At the GGA-PBE level, rhombohedral ZrAl$_{2}$BaO$_{6}$ in R32, no. 155 (at 8 GPa) shows a change in volume of -4.516 %.
According to GGA-PBE, AuGaTe2 in R-3m (at 1 GPa) has a change in volume of -1.568 %.
At the GGA-PBE level, SnGe5 in P3m1 (at 3 GPa) shows a change in volume of -4.838 %.
According to r²SCAN, RuMo2Si6 in P-3m1 (at 6 GPa) has a change in volume of -3.197 %.
At the GGA-PBE level, tetragonal MgH$_{2}$ (at 8 GPa) shows a change in volume of -12.19 %.
At the GGA-PBEsol level, NiAg2In in P3m1 (at 4 GPa) shows a change in volume of -3.381 %.
At the GGA-PBEsol level, MgNi3O4 in R-3m (at 6 GPa) shows a change in volume of -2.672 %.
At the GGA-PBEsol level, hexagonal Mo$_{6}$WC$_{7}$ in P$\bar{6}$m2, no. 187 (at 2 GPa) shows a change in volume of -0.525 %.
According to GGA-PBEsol, trigonal Ga$_{2}$ZnNi in P$\bar{3}$m1, no. 164 (at 6 GPa) has a change in volume of -5.673 %.
According to DFT-LDA, tetragonal GeSb$_{2}$Se$_{4}$ in I$\bar{4}$m2, no. 119 (at 6 GPa) has a change in volume of -7.883 %.
According to r2SCAN+rVV10, tetragonal Sn$_{3}$ZnO$_{4}$ in P4mm, no. 99 (at 6 GPa) has a change in volume of -12.67 %.
According to rev-vdW-DF2, trigonal PbTiCSn in P3m1, no. 156 (at 2 GPa) has a change in volume of -2.728 %.
According to GGA-PBE, rosiaite (PbSb$_{2}$O$_{6}$) (at 3 GPa) has a change in volume of -3.286 %.
According to GGA-PBE, trigonal Nb$_{2}$WC$_{3}$ in P$\bar{3}$m1, no. 164 (at 5 GPa) has a change in volume of -1.498 %.
At the GGA-PBE level, rhombohedral AlInMgO$_{4}$ in R3m, no. 160 (at 1.5 GPa) shows a change in volume of -0.939 %.
According to GGA-PBEsol, tetragonal MnTiSr$_{2}$O$_{6}$ in P4/mmm, no. 123 (at 4 GPa) (remark: not the ground state) has a change in volume of -2.037 %.
According to GGA-PBE, tetragonal SnZrCa$_{2}$O$_{6}$ in P4/mmm, no. 123 (at 10 GPa) has a change in volume of -5.591 %.
According to r2SCAN+D3(BJ), trigonal ordered ZrSnS$_{3.5}$Se$_{0.5}$ in P3m1, no. 156 (at 2 GPa) has a change in volume of -5.273 %.
At the DFT-LDA level, trigonal Al$_{2}$NP in P3m1, no. 156 (at 10 GPa) shows a change in volume of -6.852 %.
According to GGA-PBEsol, trigonal InBSb$_{2}$ in P3m1, no. 156 (at 1.5 GPa) has a change in volume of -2.554 %.
According to r²SCAN, rutile NbO$_{2}$ (at 4 GPa) has a change in volume of -1.507 %.
According to GGA-PBEsol, tetragonal Sr$_{6}$CN$_{2}$Te in P4/mmm, no. 123 (at 6 GPa) has a change in volume of -9.651 %.
According to rev-vdW-DF2, trigonal AlB$_{5}$N$_{4}$P$_{2}$ in P3m1, no. 156 (at 1 GPa) has a change in volume of -7.494 %.
According to GGA-PBEsol, rhombohedral ordered TiTa$_{0.5}$Nb$_{0.5}$Co$_{4}$ in R3m, no. 160 (at 7.5 GPa) has a change in volume of -2.787 %.
According to GGA-PBE, rhombohedral MnSe in R$\bar{3}$m, no. 166 (at 2 GPa) has a change in volume of -2.782 %.
According to GGA-PBEsol, ZrTiPd2Sn2 in P-4m2 (at 6 GPa) has a change in volume of -4.001 %.
At the r²SCAN level, hexagonal SnNiCe in P6$_{3}$/mmc, no. 194 (at 0.5 GPa) shows a change in volume of -0.608 %.
At the GGA-PBEsol level, tetragonal SnTiSr$_{2}$O$_{6}$ in P4/mmm, no. 123 (at 5 GPa) shows a change in volume of -2.720 %.
At the r²SCAN level, hexagonal ReB$_{2}$ in P6$_{3}$/mmc, no. 194 (at 8 GPa) shows a change in volume of -2.153 %.
At the GGA-PBEsol level, β-Si3N4 in P63/m (at 6 GPa) shows a change in volume of -2.338 %.
At the DFT-LDA level, tetragonal Cu$_{2}$NI in I$\bar{4}$m2, no. 119 (at 6 GPa) shows a change in volume of -5.663 %.
According to GGA-PBEsol, rhombohedral Ag$_{4}$AsF in R$\bar{3}$m, no. 166 (at 2.5 GPa) has a change in volume of -2.415 %.